KTlGeTe5 (I4/mcm), (100)-oriented surface
functional: r²SCAN+rVV10
γ_surf: 0.29 J m⁻²

Ag2SiO3 (P212121), (011)-oriented surface
functional: r²SCAN
γ_surf: 0.69 J m⁻²

CaPd5As2 (calcium palladium arsenide) (Immm), (103)-oriented surface
functional: r²SCAN
γ_surf: 0.97 J m⁻²

intermetallic Li2Mg2Ag5 (I4/mmm), (112)-oriented surface
functional: r²SCAN
γ_surf: 0.86 J m⁻²